Simulation summary

- Ruddlesden-Popper Ba2SnO4, Re substituting for Sn, 1 in 5: DFT-PBEsol net μ_spin per cell 3 μB
- beta-Lu2Si2O7, Si-site Cr (CrSi), 1 out of 6: r²SCAN+rVV10 net μ_spin per cell 2 μB, max. atomic spin moment m_s 1.595 μB
- double perovskite MgLa2GeO6, La-site Cd (CdLa), 1 out of 6: DFT-r2SCAN net μ_spin per cell 0.988 μB, max. atomic spin moment m_s 0.074 μB
- SnSb2Te4 (space group R-3m), Sb-site Nb (NbSb), 1 out of 8: DFT (LDA) net μ_spin per cell 1.995 μB, max. atomic spin moment m_s 1.271 μB
- K2Cu3Ge5O14 (space group P-1), Ge-site Pb (PbGe) (site 3 of 3), 1 out of 5: MS0 net μ_spin per cell 2.999 μB, max. atomic spin moment m_s 0.704 μB
- FeSO4F (space group C2/c), Fe-site Cd (CdFe), 1 out of 4: DFT-PBEsol (remark: not the ground state) net μ_spin per cell 14 μB, max. atomic spin moment m_s 3.792 μB
- InCdBr3 (space group Pnma), Br-site Te (TeBr) (2-fold site), 1 out of 24: r²SCAN+rVV10 net μ_spin per cell 1 μB, max. atomic spin moment m_s 0.266 μB
- AlOCl, neutral Al vacancy (VAl) in a sheet, 24-atom supercell: HLE17 (remark: doubtful) net μ_spin per cell 3 μB
- Ca2MnBr6, S substituting for Br (next to 2 Ca and 1 Mn) in a sheet, 1 in 18: DFT (LDA) net μ_spin per cell 14 μB, max. atomic spin moment m_s 4.788 μB
- ScInS3 (space group Cc), P substituting for S (next to 2 In and 1 Sc), 1 in 18: rVV10 net μ_spin per cell 1 μB, max. atomic spin moment m_s 0.438 μB
- Mg3Cd3S4Te2 (space group Pm), neutral Mg vacancy (VMg) (site 1 of 3), 24-atom supercell: optB88-vdW (remark: doubtful: the moment doesn't fit the electron count, so bands are partly filled on this k-mesh) net μ_spin per cell 1.109 μB, max. atomic spin moment m_s 0.286 μB
- Ga2PbBr6 (space group R3), neutral Br vacancy (VBr) (site 2 of 2), 36-atom supercell: DFT (LDA) net μ_spin per cell 1 μB, max. atomic spin moment m_s 0.404 μB
- Ca2LaRuO6 (space group R-3), Co substituting for Ru, 1 in 4: mBEEF (remark: doubtful: the moment doesn't fit the electron count, so bands are partly filled on this k-mesh) net μ_spin per cell 10.47 μB, max. atomic spin moment m_s 2.046 μB
- La3MnGaS7 (space group P63), neutral O interstitial, 24-atom cell: MGGAC (remark: not the ground state) net μ_spin per cell 10 μB, max. atomic spin moment m_s 4.412 μB
- delafossite CuInO2 (space group R-3m), In-site Mn (MnIn), 1 out of 7: DFT-r2SCAN net μ_spin per cell 4 μB, max. atomic spin moment m_s 3.966 μB
- ordered Zr0.5Ti0.5SiO4 (space group Cm), Ti-site Ta (TaTi), 1 out of 4: r²SCAN+D3(BJ)-ATM net μ_spin per cell 1 μB, max. atomic spin moment m_s 0.479 μB
- tetragonal SrHfO3 (space group I4/mcm), Ru substituting for Sr, 1 in 6: DD-PBE0 net μ_spin per cell 4 μB, max. atomic spin moment m_s 3.350 μB
- YSiTe3, neutral Y vacancy (VY) in a sheet, 40-atom supercell: TASK net μ_spin per cell 3 μB, max. atomic spin moment m_s 0.239 μB
- MoBr3 (space group Pmmn), Br-site I (IBr) (site 1 of 4), 1 out of 24: rVV10 net μ_spin per cell 0.000 μB, max. atomic spin moment m_s 1.776 μB
- Sr2TiO3F2 (space group P4/nmm), Ti-site vanadium, with 25% vanadium: DFT-r2SCAN net μ_spin per cell 1 μB, max. atomic spin moment m_s 0.752 μB
- US2O9 (space group P-1), neutral interstitial Cu (Cu_i), 24-atom supercell: DFT-PBEsol net μ_spin per cell 1 μB, max. atomic spin moment m_s 0.357 μB
- NaLa2NbO6 (space group R3), Ce substituting for La (site 2 of 2), 1 in 6: PBEsol+SOC net μ_spin per cell 0.963 μB, max. atomic spin moment m_s 0.834 μB, largest absolute orbital contribution to an atom's magnetic moment 0.532 μB
- stannite Cu2CdSnTe4, Cu-site Mn (MnCu), with 10% manganese: DFT (LDA) (remark: doubtful: the moment doesn't fit the electron count, so bands are partly filled on this k-mesh) net μ_spin per cell 4.75 μB, max. atomic spin moment m_s 4.550 μB
- tetragonal zircon BiVO4 (space group I41/amd), Ag substituting for V, 1 in 6: DD-r²SCANH (remark: doubtful) net μ_spin per cell 2 μB